Simulation summary

With r2SCAN, we obtain for Y3NiHg2In3 (space group P-62m) a states at Fermi level with spin-orbit coupling of 0.41 per eV per atom. With r²SCAN+rVV10, we obtain for BaSn$_{2}$Bi$_{2}$ (space group R$\bar{3}$m, #166) a states at Fermi level with spin-orbit coupling of 0.04 per eV per atom. With r²SCAN+rVV10, we obtain for RaUAs$_{2}$ (space group R$\bar{3}$m, #166) a states at Fermi level with spin-orbit coupling of 0.69 per eV per atom. With r2SCAN, we obtain for Sc$_{3}$RuAl$_{3}$Sn$_{2}$ (space group P$\bar{6}$2m, #189) a states at Fermi level with spin-orbit coupling of 0.28 per eV per atom. Calculations on Nb$_{5}$Ru$_{6}$Sn (space group Immm, #71) with r2SCAN yield a states at Fermi level with spin-orbit coupling of 0.84 per eV per atom. With r²SCAN+rVV10, we obtain for SnSe (space group R3m) a states at Fermi level with spin-orbit coupling of 0.00 per eV per atom. Calculations on ScHf2Rh2 (space group Cmcm) with r2SCAN yield a states at Fermi level with spin-orbit coupling of 0.62 per eV per atom and a cohesive energy with spin-orbit coupling of 6.07 eV/atom. With r2SCAN, we obtain for YHfRhIr (space group F$\bar{4}$3m, #216) a states at Fermi level with spin-orbit coupling of 0.61 per eV per atom and a cohesive energy with spin-orbit coupling of 6.31 eV/atom.